Calculated properties

Formula; Symmetry; Case; Functional; Remark; Electron band mass [m_e]
BeCdSe2; Pmn21; -; HSE06; -; 0.18
V3NbO10; P1; -; PBEsol; doubtful; 1.92
InSiTe3; P-31m; freestanding sheet, 1 ML; r²SCAN+D4; -; 0.34
CsRbCd2P2; C2/m; -; PBEsol; doubtful: the gap is so narrow that the bands may be inverted; 0.04
CaH4O2BrCl; Cm; -; WC; -; 0.46
Na2Li3SbO5; Cm; -; PBEsol; -; 0.45
TaO2I; Cmcm; freestanding sheet, 1 ML; TASK; -; 0.33
UB2O6; C2/c; freestanding sheet, 2-layer slab; r²SCAN+D3(BJ); doubtful; 7.65
ReLi2Br6; P-31m; -; LDA; "not the ground state; doubtful"; 1.79
MgCa5Te6; C2/m; -; SG4; doubtful; 0.36
FrCuO; Cmcm; -; r²SCAN; -; 0.61
PbMg2Se2Te; Cmc21; -; EV93; doubtful; 0.39
Zn3Cd2S4Se; Imm2; -; r²SCAN+rVV10; -; 0.16
HgCd3MgTe5; Cm; -; r²SCAN; -; 0.10
Al2Ga3P3Sb2; Imm2; -; HISS; -; 0.37
Zn5MgSTe5; Pm; -; r²SCAN; -; 0.18
Cd2SnSeS3; P1; -; PBEsol; -; 0.15
Re2TiS3Se3; Cm; -; r²SCAN+rVV10; doubtful: the gap is so narrow that the bands may be inverted; 0.78
Ir2P3N; P21; -; TPSS; -; 1.57
ordered Sn0.25Si0.75Se2; C2; -; PBEsol; -; 0.30
InKCs2F4; Cm; -; PBEsol; -; 0.70
GaAl3In2As4Sb2; P1; -; r²SCAN; -; 0.08
Ga3In3SeTe5; Cm; -; r²SCAN+D4; -; 0.22
Cd2Mg2AsSe2I; P1; -; PBEsol; -; 0.13